DFT results

Compound  Symmetry  Case  Functional  Remark  Result
CW  P-6m2  F at a vacancy trap on the W sublattice, F coordinated by 2 W and 6 C  r2SCAN+rVV10 on rescaled r2SCAN geometries  not checked against measurements  binding energy of interstitial fluorine to the vacancy excluding ZPE (positive for attraction) 3.47 eV; trapping energy of interstitial fluorine at the vacancy (positive if trapping is favourable, including r2SCAN zero-point energy) 3.50 eV
CH3C(CH2)(CH3)NH2 + O → CH3C(CH)(CH3)NH2 + OH reaction with all species adsorbed on W(110)  -  -  r2SCAN+rVV10//rev-vdW-DF2  not checked against measurements  Δ_rE for separately adsorbed species 0.51 eV
V_O with added H near the a-HfO2/a-SiO2 interface  -  distance from interface 1 into the amorphous SiO2: 5.5 Å  hybrid DFT (HSE06)  one site in one model; the passivant doesn't stay bonded at the defect; its depth differs with its charge; not checked against measurements  binding energy relative to interstitial H 4.0 Å into amorphous SiO2, bound positive, Fermi level at the amorphous HfO2 conduction band edge 0.15 eV
uncovered (110) face of tantalum  -  surface Ta atom (bonded to 10 Ta, and to N and 2 F of the adsorbate; 0.2 Å above the adsorbate-free surface's top heavy atom) beside reacted NF3 (split into N (on Ta) and 3 × F (on Ta)), 0.81 nm⁻² coverage  r2SCAN ΔSCF on r2SCAN+rVV10 geometries  its lab check passed, but had no case like this; other products may be lower  BE(Ta 4f7/2) relative to the Fermi edge with single-line experimental calibration 22.77 eV; binding energy offset of the tantalum 4f7/2 photoemission peak from the substrate's own peak 1.21 eV; Ta 4f7/2 CLS in the initial-state approximation, relative to the substrate peak 1.23 eV; screening component of the substrate-referenced tantalum 4f7/2 binding-energy shift -0.02 eV
Ga on As's site near the interface of Al2O3 on cation-terminated In0.5Ga0.5As(001)  -  0.7 Å into the In0.5Ga0.5As from interface 2, the lower cation-terminated (001) face of In0.5Ga0.5As against Al2O3, at a site bonded to 2 Ga + 2 In  TASK  one site in one model; includes a wider rearrangement of the stack; the defect moves or rebonds away from this site; not converged with the cell's size; the same calculation in HSE06 missed its lab check  (+2/0) charge transition level above the VBM of In0.5Ga0.5As 0.27 eV
Nb(CH3)3Cl2 adsorbed on Si-terminated NbSi2(10-12) precovered with 3.3 N(CH3)2 per nm²  -  1.53 nm² cell  RPBE//rev-vdW-DF2  the same calculation in rev-vdW-DF2 missed its lab check on clean surfaces; the layer rearranges into a higher form than its reference, and a lower one may exist; the search may have missed a lower arrangement of the layer  E_ad (negative = bound) 2.01 eV; adsorption energy penalty vs. the clean surface (positive = weaker binding) 1.59 eV
Co  Fm-3m  S trapped at a vacancy, ferromagnetic, S next to 12 Co  RPBE  -  d_min(S-Co) 2.55 Å; off-centre distance of sulfur from the closest ideal cobalt site (vacated) 0.00 Å
alpha-Al2O3  -  nearest-neighbor Hf(Al)–C(Al) pair, charge +1, spin 1/2, about C3 symmetry, nucleus: O with 1 C at 1.39 Å and 3 Al at 1.96 to 2.21 Å, 1.39 Å from the atom with the most spin, mean of 3 alike  PBEsol on HSE06 geometries  this charge is never the stable one  ¹⁷O A_iso -32.1 MHz; uniaxial hyperfine constant b of the oxygen-17 nucleus (A∥ = a + 2b) -12.3 MHz; ¹⁷O C_Q -8.70 MHz; atomic spin population (Voronoi partitioning) 0.070 electrons